## interstitial H at the coincidence interface of B20 CoSi(001) with TiN(001), one solute atom per 0.77 nm², matched at 4:9 surface cells, rotated by 0°, TiN strained by -2.4% and -2.4%
RPBE results
remark: not checked against measurements; an idealized interface, with no sites tried inside the TiN; the interface was relaxed in a higher electronic state
segregation energy from an interstitial site in bulk CoSi (negative if bound) (most stable site): -0.66 eV